Computed values

Crystal & Symmetry & Theory & Average QTAIM charge of Li [e] & Average QTAIM charge of Ca [e] & Average QTAIM charge of Sc [e] & Average QTAIM charge of Te [e] \\
\hline
LiCa$_{2}$ScTe$_{4}$ & P2/m, No. 10 & r2SCAN+rVV10 & 0.90 & 1.46 & 1.73 & -1.39 \\